DFT results

VSnSSe3 [Pm] by r2SCAN (remark: doubtful: it includes the strain energy of another functional's geometry) -> ΔEf -0.59 eV per atom
Co2WSi2 [I4/mmm] by r²SCAN-L (remark: doubtful: it includes the strain energy of another functional's geometry) -> ΔEf -0.06 eV per atom
Ca2CdSbBi [Cmc21] by HSE06 (remark: doubtful: it includes the strain energy of another functional's geometry) -> ΔEf -0.83 eV per atom
H2MgHgO2F2 [Pm] by LDA -> ΔEf -2.08 eV per atom
Hf3Zr3AuSb2 [P-62m] by HSE06 (remark: doubtful: it includes the strain energy of another functional's geometry) -> ΔEf -0.65 eV per atom
Mg3Y3CuZn2 [P-62m] by HSE06 (remark: doubtful: it includes the strain energy of another functional's geometry) -> ΔEf -0.29 eV per atom
ScRhPtSn [I-4m2] by LDA (remark: doubtful: it includes the strain energy of another functional's geometry) -> ΔEf -0.92 eV per atom
La2Al4SnSi3 [Amm2] by HSE06 -> ΔEf -0.35 eV per atom
In2S3 [I41/amd] by vdW-DF2 (remark: doubtful: it includes the strain energy of another functional's geometry) -> ΔEf -0.70 eV per atom; vs expt.: formation enthalpy = -355.8 kJ/mol (298 K)
Fe9Al7In5 [P1] by PET-OMat-S (machine-learned potential) -> ΔEf -0.07 eV per atom
BaCa6 [R-3] by PBEsol -> ΔEf 0.02 eV per atom
Nb2S9 [P-1] by r²SCAN+D3(BJ) -> ΔEf -0.77 eV per atom
In4Ga2SbP5 [C2] by PBEsol -> ΔEf -0.20 eV per atom
Ta3Mo3C4 [P4mm] by r2SCAN -> ΔEf -0.38 eV per atom
Nb2Rh2InSb [I-42d] by WC (remark: doubtful: it includes the strain energy of another functional's geometry) -> ΔEf -0.38 eV per atom
Sb2SSeTe [Cm] by SCAN+rVV10 (remark: doubtful: it includes the strain energy of another functional's geometry) -> ΔEf -0.17 eV per atom